{"formula": "metal-insulator-metal stack of amorphous HfO2 and amorphous SiO2 with TiN(001) electrodes (oxygen excess of 1.7 nm⁻²)", "case": "O atom (bonded to 2 Si at 1.59 to 1.64 Å with an angle of 143°; 3.4 Å into the amorphous SiO2 from the electrode's outer plane) in a stack", "xc": "DFT-r2SCAN", "remark": "one small model of the interface", "ground-state atoms-in-molecules (AIM) charge on O [e]": -1.68, "electron accumulation on the atom upon its core ionization, counted over bands within approx. 1 eV of the Fermi level": 0.00}